Simulation summary

transition-state theory on rev-vdW-DF2//r2SCAN+rVV10 run on amorphous SiO2 with 4.1 OH/nm², reaction O-H* + MoO2Cl2 → O-MoO2Cl* + HCl at a full inhibitor layer of acetic acid (bound by AcOH + OH* → C2H3O2* + H2O; 3.4 per nm²), less one molecule per cell,, surface cell area 1.45 nm², p = 10 Pa (remark: not checked against measurements; one patch of a glass that a learned potential made; the separated products may be too high; the slab has a lower form; with estimated vibrations) finished: Arrhenius-form activation energy for release of the gaseous product from the surface at 400 °C = 0.30 eV, lg(k_des/s⁻¹) for gaseous product desorption, T = 400 °C = 13.1